With r²SCAN+rVV10, we obtain for La₂CuSb₄ (space group P-4m2) a density of 7.12 g/cm³.